DFT results

At the r2SCAN meta-GGA level, BiO₆PoSr₂ (P2₁/c) shows an occupation n_6s per Bi atom of 1.6, a normalized first moment of the occupied Bi 6s projected density of states about EF of -8.67 eV, an occupation n_6p per Bi atom of 1.2, a normalized first moment of the occupied Bi 6p projected density of states about EF of -4.72 eV, an occupation n_6p per Po atom of 1.6 and a normalized first moment of the occupied Po 6p projected density of states about EF of -5.40 eV.
According to r²SCAN+rVV10, BaAu2GeSeS3 (P1) has an occupation n_4p per Ge atom of 2.2, an occupation n_4p per Se atom of 4.7, a centroid of the occupied Se 4p PDOS (E_VBM = 0) of -3.32 eV, an occupation n_3p per S atom of 4.8 and a centroid of the occupied S 3p PDOS (E_VBM = 0) of -3.65 eV.
At the r²SCAN+rVV10 level, EuH₂I₂Sr (P4mm) shows an effective mass of electrons of 0.42 mₑ.
At the r2SCAN meta-GGA level, HfZnGe2 (P4/nmm) shows a hafnium electric field gradient (Vzz) of 3.02 ×10²¹ V/m², an asymmetry parameter of the electric field gradient at Hf of 0.00, a magnitude of the Hf quadrupole coupling constant of 246 MHz, a max. NQR freq. (Hf) of 52.8 MHz, a zinc electric field gradient (Vzz) of -0.07 ×10²¹ V/m² and an asymmetry parameter of the electric field gradient at Zn of 0.00.
According to r2SCAN meta-GGA, Ga₂In₅Sc₄ (P2/m) has a fractional change in magnetic moment per fractional change in volume of -3.87 and a bulk modulus B of 72.4 GPa.
At the r2SCAN meta-GGA level, AgC₂GaTi₄ (P6₃/mmc) shows a Ti–C nearest-neighbor distance of 2.10 Å, a Ti–Ga nearest-neighbor distance of 2.82 Å and a Ti–Ag nearest-neighbor distance of 2.95 Å.
According to r²SCAN+U shifted to the HSE06 gap, BeFe₂O₆Pa (P1) has a computed absorption onset energy minus bandgap of 0.03 eV, a direct absorption edge (α = 10 μm⁻¹) of 3.45 eV, an α_direct at λ = 589 nm of 2.2 per μm and a η_max of an ideal 0.5 μm thick solar cell (direct transitions only) of 17.1 %.
According to r2SCAN meta-GGA, ordered RhSb₀.₅As₀.₅ (P2₁/m) has an average interband ε₂ between 800 and 2500 nm of 26.
According to r2SCAN meta-GGA, CaIn₆Pd₄ (I4̄2m) has a Pd–In nearest-neighbor distance of 2.64 Å and a Ca–Pd nearest-neighbor distance of 3.28 Å.
According to r²SCAN+rVV10, AsBFH₄NO₄ (Cc) has a bulk modulus B of 42 GPa.
At the r²SCAN+rVV10 level, Sn3Te3Se (P21/m) shows a stiffness coefficient c46 of 0.1 GPa.
At the r²SCAN+rVV10 level, Bi₂HfIn (R3̄m) shows a DOS(EF) (with SOC) of 0.35 per eV per atom.
At the r2SCAN meta-GGA level, Li3PaU2Se6 (C2/m) shows a Fermi-level DOS projected onto Pa 6d orbitals (per eV per Pa atom) of 0.22, a Fermi-level DOS projected onto Pa 5f orbitals (per eV per Pa atom) of 2.32, a Fermi-level DOS projected onto U 6d orbitals (per eV per U atom) of 0.45, a Fermi-level DOS projected onto U 5f orbitals (per eV per U atom) of 0.49 and a Fermi-level DOS projected onto Se 4p orbitals (per eV per Se atom) of 0.059.
According to r²SCAN+rVV10, Cs₂Ge₂Hg₃S₈ (P1̄) has an effective mass of electrons of 0.36 mₑ.
According to r2SCAN meta-GGA, BaPd₂Sn₂ (C2/m) has a CIE 1976 lightness of 78, a CIELAB a* of 1, a color parameter b* of 18 and a CIELAB chroma of 18.
According to r²SCAN+rVV10, Mn₂Te₄Zr (C2/m) has an average Bader charge of Mn of 0.96 e, an average Bader charge of Zr of 1.73 e and an average Bader charge of Te of -0.91 e.
At the r2SCAN meta-GGA level, Cu₂GaS₄Sr (I4̄2m) shows a strontium electric field gradient (Vzz) of -0.06 ×10²¹ V/m², an asymmetry parameter of the electric field gradient at Sr of 0.00, a magnitude of the Sr quadrupole coupling constant of 0.479 MHz, a max. NQR freq. (Sr) of 0.080 MHz, a copper electric field gradient (Vzz) of 1.66 ×10²¹ V/m² and an asymmetry parameter of the electric field gradient at Cu of 0.00.
At the r2SCAN meta-GGA level, Ce₂N₃Na (Immm) shows a Ce–N nearest-neighbor distance of 2.32 Å and a Na–N nearest-neighbor distance of 2.38 Å.
According to r2SCAN meta-GGA, CaGeSi (C2/m) has an occupation n_4s per Ge atom of 1.5, a normalized first moment of the occupied Ge 4s projected density of states about EF of -9.08 eV, an occupation n_4p per Ge atom of 3.2, a normalized first moment of the occupied Ge 4p projected density of states about EF of -3.35 eV, an occupation n_3p per Si atom of 3.1 and a normalized first moment of the occupied Si 3p projected density of states about EF of -3.42 eV.
At the r²SCAN+U level, O₁₀Tm₃U₂ (C2/m) shows a depth of the other spin channel's band edge below the valence band maximum of 1.37 eV and an energy separation between the spin-up and spin-down conduction band minima of 0.93 eV.
According to r²SCAN+rVV10, C₆H₄O₂NI (P2₁) has an occupation n_2p per N atom of 1.8, a centroid of the occupied N 2p PDOS (E_VBM = 0) of -7.74 eV, an occupation n_5p per I atom of 4.9 and a centroid of the occupied I 5p PDOS (E_VBM = 0) of -1.38 eV.
According to r2SCAN meta-GGA, CeS₃Sc (Pnma) has a bulk modulus B of 78 GPa.
At the r²SCAN+rVV10 level, C₁₂H₈Hg₂I₄N₆ (P1̄) shows a bulk modulus B of 12 GPa.
According to r²SCAN+rVV10, C₈H₁₈Cu₃N₁₂O₆S₂ (P1̄) has a Pugh's ratio B/G of 2.06, a longitudinal elastic wave velocity (vl) of 3.42 km s⁻¹, a speed of sound (transverse waves) of 1.86 km s⁻¹, an average sound velocity of 2.07 km s⁻¹, a Debye temperature of 279 K and a κL,min of 0.81 W/m-K.
At the r2SCAN meta-GGA level, AuC₂CoV₄ (P6̄m2) shows a N(EF) of 0.70 per eV per atom.
At the r2SCAN meta-GGA level, AuMgY₂ (P4/mmm) shows a G of 29.2 GPa, a Young's modulus of 75.3 GPa, a Poisson ratio (ν) of 0.29, a density of 6.61 g/cm3, a bulk modulus B of 57.4 GPa and a Ranganathan–Ostoja-Starzewski anisotropy index of 0.76.
According to r2SCAN meta-GGA, C₃Ga₃Nb₄Y₂ (C2/c) has a net magnetization of 0.05 μB/atom.
At the r²SCAN+rVV10 level, TeTl (I4/mcm) shows a stiffness coefficient c11 of 51.1 GPa, a stiffness coefficient c12 of 26.1 GPa, a stiffness coefficient c13 of 17.9 GPa, a stiffness coefficient c33 of 73.2 GPa, a stiffness coefficient c44 of 10.7 GPa and a stiffness coefficient c66 of 22.3 GPa.
At the r²SCAN+rVV10 level, CePb₂Te₆Tl₃ (C2/m) shows a DOS(EF) (with SOC) of 0.63 per eV per atom.
According to r2SCAN meta-GGA, Hf₄In₅Zn₂ (P2/m) has a N(EF) of 0.26 per eV per atom.
According to r2SCAN meta-GGA, AlCa₂Si (P2₁/m) has an unscreened free-carrier plasma energy ħω_p of 2.54 eV, a minimum Drude plasma frequency over polarization directions of 1.82 eV, a lowest plasmon frequency of 12.63 eV, a solar absorptance αs (opaque) of 57 %, a visible transmittance T_vis at a film thickness of 10 nm of 33 % and a hyperbolic bandwidth of 0.04 eV.
At the HSE06 hybrid DFT level, GdNaPo₂ (R3̄m) shows a computed min. direct gap of 1.68 eV and a computed Eg^SOC of 0.82 eV.